| Crystal | System | Theory | Remark | Result |
|---|---|---|---|---|
| a-InGaZnO₄ | O atom (of a hydroxyl; neighbours Ga at 2.02 Å (which has 5 O), Zn at 2.02 Å (5 O), Ga at 2.08 Å (5 O); H at 0.970 Å; 0.97 Å from the defect) at interstitial H (charge +1; as a hydroxyl; nearest metals Ga at 2.4 Å, Ga at 2.7 Å, Zn at 2.7 Å, Ga at 2.8 Å and Ga at 3.2 Å) | r²SCAN with a full core hole | such values missed their lab check; a learned potential made the glass; includes a lasting rearrangement of the glass | O K-edge absorption onset shift relative to the same atom without the defect 1.57 eV; shift of the intensity-weighted mean energy of the O K-edge absorption vs. the same atom with the defect absent 0.87 eV |
| an isolated pair of neutral As and W atoms | lowest electronic state found, relative to the separate atoms | scalar-relativistic MP2 | not checked against measurements; lacks spin-orbit coupling, which matters here | energy relative to the separated atoms at R = 1.8 Å 0.314 eV; energy relative to the separated atoms at R = 2 Å -2.388 eV; energy relative to the separated atoms at R = 2.2 Å -2.805 eV |
| five-coordinate site of GaF₃(011̄2) | reaction Ga* + F* + Sn(acac)2(g) → Ga(acac)* + SnF(acac)(g) at a top Ga atom (originally bonded to 5 F), 2.01 nm² cell | r²SCAN+rVV10 | not checked against measurements | reaction energy of ligand uptake -1.46 eV |
| O on N's site in a stack of amorphous ZrO₂ between TiN(001) electrodes with 5.2 more O per nm² | in the electrode's outer plane at interface 1, at a site bonded to 5 Ti, 8.6×10¹³ per cm² | r2SCAN | one site in one model; only its sign was checked against measurements | ΔΦe, positive for increasing effective work function -0.03 eV |
| GaN (wurtzite), Sc content 50% of all cation sites, Sc in alternate (0001) layers only | stress-free, Ga24Sc24N48 cell, single domain | r²SCAN+rVV10 | - | e33^clamped-ion -0.90 C/m2; e33^int 2.54 C/m2; clamped-ion elastic stiffness C33 309 GPa |
| a-SiO₂ with Si-CH₃ species at an areal density of 4.1 nm⁻² | etch step (*O)3Si(CH3) + HF(g) + HF(g) → (*O)2SiF(CH3) + *OH + HF(g) (HF breaking the Si-O back bond, with a second HF as the proton's relay), at the Si that starts bonded to O at 1.61, O at 1.64, O at 1.66 and C at 1.84 Å, whose 1.66 Å bond breaks, 1.45 nm² cell | r²SCAN+rVV10 | one patch of a glass that a learned potential made; one site of one small amorphous model | lower bound on the imaginary frequency of the transition state 352 1/cm |
| bare W(110) | reaction Ru(tmm)(CO)3 → C7H5O3Ru* + H* (by C-H scission; Ru(tmm)(CO)3 = tricarbonyl(trimethylenemethane)ruthenium) at a full inhibitor layer of 3-hexyne (bound by hexyne → C6H9* + ½ H2; 3.4 per nm²), 1.48 nm² cell | rev-vdW-DF2//r²SCAN+rVV10 | not checked against measurements | ΔE, separated reactants → adsorbed products 1.69 eV |
| 5-layer stack of MoS2 in AbA BcB CaC AcA CaC stacking | sites lettered from the bottom, anions in capitals | r²SCAN+rVV10 | - | a (fixed at the monolayer value) 3.171 Å |